DFT results

We ran one-shot HSE06 on r²SCAN+rVV10 orbitals and geometries on a substrate-free Hf0.5Zr0.5O2 film with a thickness of 3 cation layers, cut parallel to the (010) plane of the polar Pca21 crystal (P ∥ c, alternating Hf/Zr planes, unpassivated) (remark: this method missed its lab check; it may have no barrier to the lower form; only metastable; the k-mesh can miss a band edge) and found that its IP (bulk VBM, higher-vacuum-level side) is 8.65 eV and its ionization energy from the bulk VBM at the surface with the lower vacuum level is 8.51 eV.
We ran one-shot HSE06 on r²SCAN+rVV10 orbitals and geometries on a free-standing (011) film of 8 cation layers cut from monoclinic (P21/c) ZrO2 (at -3% biaxial strain, bare) (remark: this method missed its lab check; the k-mesh can miss a band edge) and found that its bulk-referenced ionization potential (average of the two surfaces) is 8.25 eV.
When a free-standing (-101) film of 8 cation layers cut from monoclinic (P21/c) HfO2 (2×1 cell, bare) is calculated with r²SCAN+rVV10 (remark: the same calculation in HSE06 missed its lab check; the k-mesh can miss a band edge), the bulk-referenced ionization potential (average of the two surfaces) is 7.04 eV.
We ran one-shot HSE06 on r²SCAN+rVV10 orbitals and geometries on a free-standing (100) film of 6 cation layers cut from brookite (Pbca) TiO2 (indexed on a 9.2 × 5.4 × 5.1 Å cell, with 4 H2O taken up on each face per 28 Å² cell) (remark: not checked against measurements; some molecules are loosely bound and turn easily; sensitive to the arrangement of H; the k-mesh can miss a band edge) and found that its mean IE of the two faces is 7.41 eV.